Calculated properties

- one adsorbed zinc atom at a step with a triangular microfacet (B type) on the (0001) surface of ruthenium: transition-state theory on r²SCAN+rVV10 with PBEsol's prefactor (remark: this method missed its lab check on barriers; the program warned about an electronic state; the slab's magnetism may be an artefact) rate per path of hopping on the terrace (25 °C) 3.2e+10 s⁻¹, rate per path of hopping on the terrace (100 °C) 7.3e+10 s⁻¹